Simulation summary

With r²SCAN, we obtain for cubic In5ZnS8 in F-43m, No. 216 an imaginary dielectric function ε_2 (interband only) at 0.5 eV of 5.9, an imaginary dielectric function ε_2 (interband only) at 0.75 eV of 0.23, an imaginary dielectric function ε_2 (interband only) at 1 eV of 0.23, an imaginary dielectric function ε_2 (interband only) at 1.25 eV of 0.00, an imaginary dielectric function ε_2 (interband only) at 1.5 eV of 0.00 and an imaginary dielectric function ε_2 (interband only) at 2 eV of 0.19.
Calculations on orthorhombic Cu3LiO2 in Ibam, No. 72 with r²SCAN yield an energy separation between the two highest valence bands of 0.08 eV.